First-principles data

| formula | symmetry | functional | result |
|---|---|---|---|
| rubidium tetrafluoroborate (RbBF4) | #121 | HSE06 | calculated direct band gap 9.86 eV |
| Mn4RuAu | #123 | r2SCAN | crystal density 9.76 g/cm³; energy relative to the most stable decomposition products 18 meV/atom; atomization energy per atom 3.99 eV per atom; electronic density of states at the Fermi level N(EF) 0.66 per eV per atom |